DFT results

| Crystal | Symmetry | Theory | Remark | Energy of mixing from HgZnSe2 and HgZnTe2 in the P3m1 structure [meV/atom] |
|---|---|---|---|---|
| Hg3Zn3TeSe5 | P31m, trigonal | PBE0 | doubtful: it includes the strain energy of another functional's geometry | -0.328 |